DFT results

hydroxylated (101) face of α-cristobalite SiO2 with 4.9 OH nm⁻² present as single silanols, band of the Si-O stretch of OH bonded to Hf and Si (one mode per cell) at the reacting site after the step O-Hf(OMe)3* + H2O → O-Hf(OH)(OMe)2* + MeOH (earlier: Hf(OMe)4 monomer binds at O-H and loses OMe as MeOH), cell area 1.6 nm² by DFT-PBEsol (remark: not checked against measurements; the product may have lower forms; rough, from few k-points) → infrared intensity (per cell, summed over both in-plane directions) 150 km/mol